First-principles data

| Crystal | Symmetry | Method | Result |
|---|---|---|---|
| Ba2FeV2O9 | P21/m | r2SCAN+U | 5p-projected electron count per Ba site in the occupied bands 5.9; DOS-weighted average of E − E_VBM over occupied Ba 5p states -10.09 eV; 3d-projected electron count per Fe site in the occupied bands 5.6; DOS-weighted average of E − E_VBM over occupied Fe 3d states -5.77 eV; 3d-projected electron count per V site in the occupied bands 3.0; DOS-weighted average of E − E_VBM over occupied V 3d states -2.93 eV |
| Zr3PdCu2Al3 | P-62m | r²SCAN | 4d-projected electron count per Zr site in the occupied bands 3.1; band center ε_4d − E_F of occupied Zr states -1.89 eV; 4d-projected electron count per Pd site in the occupied bands 9.2; band center ε_4d − E_F of occupied Pd states -4.26 eV; 3d-projected electron count per Cu site in the occupied bands 9.6; band center ε_3d − E_F of occupied Cu states -3.49 eV |
| YGaSn | P3m1 | r²SCAN | 5s-projected electron count per Sn site in the occupied bands 1.2; band center ε_5s − E_F of occupied Sn states -8.37 eV; 5p-projected electron count per Sn site in the occupied bands 2.8; band center ε_5p − E_F of occupied Sn states -3.43 eV |
| LiTlCdBr4 | P21/m | r2SCAN+rVV10 | 6s-projected electron count per Tl site in the occupied bands 2.0; DOS-weighted average of E − E_VBM over occupied Tl 6s states -3.31 eV; 6p-projected electron count per Tl site in the occupied bands 0.8; 4d-projected electron count per Cd site in the occupied bands 10; DOS-weighted average of E − E_VBM over occupied Cd 4d states -7.32 eV; 4p-projected electron count per Br site in the occupied bands 5.6 |
| KTlSiSeS2 | C2/m | r2SCAN+rVV10 | 4p-projected electron count per Se site in the occupied bands 4.6; DOS-weighted average of E − E_VBM over occupied Se 4p states -1.82 eV; 3p-projected electron count per S site in the occupied bands 4.7; DOS-weighted average of E − E_VBM over occupied S 3p states -2.64 eV |
| Ca5Ta4O15 | P-3c1 | r²SCAN | 5d-projected electron count per Ta site in the occupied bands 2.4; DOS-weighted average of E − E_VBM over occupied Ta 5d states -3.23 eV; 2p-projected electron count per O site in the occupied bands 5.1; DOS-weighted average of E − E_VBM over occupied O 2p states -1.79 eV |
| Ba8RhAu2Sn | P2/m | r²SCAN | 5p-projected electron count per Ba site in the occupied bands 6.0; band center ε_5p − E_F of occupied Ba states -14.40 eV; 4d-projected electron count per Rh site in the occupied bands 9.1; band center ε_4d − E_F of occupied Rh states -1.86 eV; 5d-projected electron count per Au site in the occupied bands 9.9; band center ε_5d − E_F of occupied Au states -4.78 eV |
| SrSiAs2 | I-42d | r2SCAN+rVV10 | 3p-projected electron count per Si site in the occupied bands 2.5; 4s-projected electron count per As site in the occupied bands 1.6; DOS-weighted average of E − E_VBM over occupied As 4s states -10.98 eV; 4p-projected electron count per As site in the occupied bands 4.1; DOS-weighted average of E − E_VBM over occupied As 4p states -2.92 eV |
| Tl3GaBr6 | Cmc21 | r2SCAN+rVV10 | 6s-projected electron count per Tl site in the occupied bands 1.9; DOS-weighted average of E − E_VBM over occupied Tl 6s states -3.32 eV; 6p-projected electron count per Tl site in the occupied bands 0.8; 4s-projected electron count per Ga site in the occupied bands 0.9; DOS-weighted average of E − E_VBM over occupied Ga 4s states -7.83 eV; 4p-projected electron count per Ga site in the occupied bands 1.6 |
| Ca2Au6Ge3 | P-62m | r²SCAN | 5d-projected electron count per Au site in the occupied bands 9.7; band center ε_5d − E_F of occupied Au states -4.95 eV; 4s-projected electron count per Ge site in the occupied bands 1.6; band center ε_4s − E_F of occupied Ge states -9.12 eV; 4p-projected electron count per Ge site in the occupied bands 3.4; band center ε_4p − E_F of occupied Ge states -3.68 eV |
| CoGaAlO4 | P4122 | r2SCAN+U | 3p-projected electron count per Al site in the occupied bands 0.6; DOS-weighted average of E − E_VBM over occupied Al 3p states -4.45 eV; 2p-projected electron count per O site in the occupied bands 5.1; DOS-weighted average of E − E_VBM over occupied O 2p states -3.47 eV |
| ScTaNbO6 | P42nm | r²SCAN | 3d-projected electron count per Sc site in the occupied bands 1.1; DOS-weighted average of E − E_VBM over occupied Sc 3d states -5.88 eV; 5d-projected electron count per Ta site in the occupied bands 2.3; DOS-weighted average of E − E_VBM over occupied Ta 5d states -6.85 eV; 4d-projected electron count per Nb site in the occupied bands 2.7; DOS-weighted average of E − E_VBM over occupied Nb 4d states -5.05 eV |
| Ti2V2Al | I4/mmm | r²SCAN | 3d-projected electron count per Ti site in the occupied bands 3.0; band center ε_3d − E_F of occupied Ti states -1.53 eV; 3d-projected electron count per V site in the occupied bands 3.9; band center ε_3d − E_F of occupied V states -1.50 eV; 3p-projected electron count per Al site in the occupied bands 2.6; band center ε_3p − E_F of occupied Al states -2.73 eV |
| La4AgSe2S | P2/m | r2SCAN+rVV10 | 4d-projected electron count per Ag site in the occupied bands 9.7; band center ε_4d − E_F of occupied Ag states -5.51 eV; 5d-projected electron count per La site in the occupied bands 2.2; band center ε_5d − E_F of occupied La states -2.57 eV; 4f-projected electron count per La site in the occupied bands 0.2; band center ε_4f − E_F of occupied La states -2.54 eV |
| KBi(C2O4)2·5H2O | Fdd2 | r2SCAN+rVV10 | 1s-projected electron count per H site in the occupied bands 0.4; DOS-weighted average of E − E_VBM over occupied H 1s states -6.93 eV; 2p-projected electron count per C site in the occupied bands 1.9; DOS-weighted average of E − E_VBM over occupied C 2p states -6.94 eV; 2p-projected electron count per O site in the occupied bands 4.8; DOS-weighted average of E − E_VBM over occupied O 2p states -3.82 eV |
| ScInGe | Cmcm | r²SCAN | 4s-projected electron count per Ge site in the occupied bands 1.4; band center ε_4s − E_F of occupied Ge states -8.47 eV; 4p-projected electron count per Ge site in the occupied bands 3.1; band center ε_4p − E_F of occupied Ge states -2.72 eV |